First-principles data

tetragonal strontium tin lead oxide Sr2SnPbO6 (space group I4/m) | MACE-MPA-0 (machine-learned potential) | E_form -2.11 eV atom⁻¹
rhombohedral MoK2Cl3Br3 (space group R3m), -0.75% [0001] uniaxial strain | GGA-PBE | average lateral strain 0.211 %
hexagonal ZnSiN2 (space group P-6m2) | LDA | softest optical mode frequency at q = 0 (negative if unstable) -233.2 cm-1
GaAlAs2 (space group P3m1), P3m1 order with 33% unlike pairs | GGA-PBEsol | V/N 23.0 A^3/atom
FeGe2 (space group Fmmm), -1% biaxial strain in the (001) plane | CHGNet 0.3.0 (machine-learned potential) | V/N 14.3 A^3/atom
rhombohedral cadmium indium aluminum oxide CdInAlO4 (space group R3m), applied [11-20]–[0001] shear of +6.75% | PBE+D3(BJ) | calculated bandgap energy 0.88 eV
Sc2GeSiO7 (space group Cm) | SevenNet-l3i5 (machine-learned potential) | bulk modulus 147 GPa
monoclinic NbTaSb2O10 (space group Pm) | GGA-PBEsol | hole effective mass (harmonic mean over directions) 1.907 m_e
cubic MnZn intermetallic (space group Pm-3m), (110) plane strained biaxially by +1% | r²SCAN | magnetization M 1.92 μ_B/atom
ZrTaInC (space group P-6m2) | GGA-PBEsol | density of states N(E) averaged over approximately EF ± 0.2 eV 0.342 states/eV per atom
Ba2Cu2PSb (space group P-6m2), +2% biaxial strain in the (0001) plane | GGA-PBE (remark: doubtful) | density of states N(E) averaged over approximately EF ± 0.2 eV 0.170 states/eV per atom
CuAu-ordered AlGaN2, ε_biax = +3% in the (110) plane, all other strains zero | GGA-PBEsol | static εr 10.2
orthorhombic Al3B5As8 (space group Pmm2) | LDA (remark: doubtful: it includes the strain energy of another functional's geometry) | E_form 0.48 eV atom⁻¹
trigonal W3TaS7Se (space group P3m1), (0001) plane strained biaxially by -3% | rev-vdW-DF2 | V/N 17.9 A^3/atom
orthorhombic Fe2PtNi intermetallic (space group Cmmm) | r²SCAN (remark: doubtful: it includes the strain energy of another functional's geometry) | E_form -0.19 eV atom⁻¹
tetragonal RuNiAg2 intermetallic (space group P4/mmm) | GGA-PBEsol | calculated bandgap energy 0.00 eV